Computed values

At the PBE+D3(BJ) level, the I_S defect in trigonal GeSSe (space group P3m1, no. 156) (1 in every 9 substituted) shows a lattice constant a of 3.538 Å, a lattice constant c of 6.060 Å, a mean distance from the doped site to its 3 nearest neighbours of 2.910 Å and a change in volume per atom of 5.363 %.
According to DFT (PBEsol), the O_N defect (next to 6 Al) in cubic ordered Al0.75Ga0.25N (space group Pm-3m, no. 221) (1 in every 16 substituted) has a lattice constant a of 4.120 Å, a mean distance from the doped site to its 6 nearest neighbours of 2.120 Å and a change in volume per atom of 1.875 %.
At the DFT (PBE) level, antiperovskite Fe3ZnC shows a net magnetic moment of 0.82 μB per atom.
At the DFT (PBEsol) level, the L10 NiFe(110) surface (space group P4/mmm, no. 123) (7.0 Å thick) shows a surface energy of 2.77 J/m².
At the PBE+D3(BJ) level, hexagonal NbMo3S8 (space group P-6m2, no. 187) shows a lattice constant a of 3.186 Å and a lattice constant c of 23.97 Å.
According to DFT (LDA), delta-molybdenum mononitride (space group P63mc, no. 186) has a lattice constant a of 5.660 Å and a lattice constant c of 5.597 Å. Measurements on it find a = 5.725, c = 5.608 Å (hexagonal, superstructure cell with doubled axes).
At the DFT (PBE) level, the orthorhombic HfWO4(100) surface (space group Cmmm, no. 65) (10.2 Å thick) shows a surface energy of 0.97 J/m².
According to DFT (PBEsol), the (11-20) surface of In2AlSb3 (space group P3m1) (4.5 Å film) has an ionization potential of 4.93 eV.